trigonal Sn$_2$HgFe [P$\bar{3}$m1] / r2SCAN (remark: the magnetic order is undecided) / maximum atomic magnetic moment μ$_{max}$ 2.67 μ_B / μ$_{0M}$ 0.00 T / spin polarization ratio at the Fermi energy (absolute value) 11 % / energy gain of the FM state over the most stable alternative spin configuration -3 meV per magnetic atom
orthorhombic NiBa$_2$As$_2$ [Pbam] / r2SCAN / maximum atomic magnetic moment μ$_{max}$ 0.59 μ_B / μ$_{0M}$ 0.00 T / energy gain of the FM state over the most stable alternative spin configuration -16 meV per magnetic atom
trigonal AlScMnSe$_4$ [P3m1] / r2SCAN+rVV10 / maximum atomic magnetic moment μ$_{max}$ 4.07 μ_B / μ$_{0M}$ 0.00 T / energy gain of the FM state over the most stable alternative spin configuration -89.1 meV per magnetic atom
cubic CuRh$_7$Mn$_8$ [Pm$\bar{3}$m] / r2SCAN+rVV10 / maximum atomic magnetic moment μ$_{max}$ 3.85 μ_B / μ$_{0M}$ 0.00 T / spin polarization ratio at the Fermi energy (absolute value) 0.00 % / energy gain of the FM state over the most stable alternative spin configuration -60 meV per magnetic atom
tetragonal CmCo$_2$ [I4$_1$/amd] / r2SCAN / maximum atomic magnetic moment μ$_{max}$ 7.03 μ_B / μ$_{0M}$ 1.21 T / spin polarization ratio at the Fermi energy (absolute value) 64 % / energy gain of the FM state over the most stable alternative spin configuration 24 meV per magnetic atom
hexagonal Mn$_4$CN [P$\bar{6}$m2] / r2SCAN / maximum atomic magnetic moment μ$_{max}$ 3.25 μ_B / μ$_{0M}$ 0.00 T / spin polarization ratio at the Fermi energy (absolute value) 0.00 %
Mn2Au2O5 [P-1] / r2SCAN+U / maximum atomic magnetic moment μ$_{max}$ 2.71 μ_B / μ$_{0M}$ 0.00 T / energy gain of the FM state over the most stable alternative spin configuration -2 meV per magnetic atom
LiCu2BP2O8(OH)2 [C2/c] / r2SCAN / maximum atomic magnetic moment μ$_{max}$ 0.72 μ_B / μ$_{0M}$ 0.13 T / energy gain of the FM state over the most stable alternative spin configuration 1 meV per magnetic atom